According to DFT (LDA), monoclinic (P21/c) HfO2 with Ca on 3.12% of the cation sites, compensating vacancies on 1.56% of the O sites and uncompensated vacancies on 3.12% of the O sites (stress-free, one quasi-random Hf31CaO61 cell) (remark: not checked against measurements; only r2SCAN+rVV10 found the lowest electronic state) has a pseudocubic short-axis length of 5.051 Å, an intermediate pseudocubic lattice parameter of 5.137 Å and a longest pseudocubic lattice constant of 5.214 Å.